First-principles data

Lu2CN2O2 in P-3m1 | MACE-MPA-0 (machine-learned potential) (remark: without LO-TO splitting) | highest Γ-point phonon frequency: 2072 cm⁻¹
cubic Au₂CaMn in Fm3̄m, cubic | SevenNet-l3i5 (machine-learned potential) (remark: without LO-TO splitting) | highest Γ-point phonon frequency: 192 cm⁻¹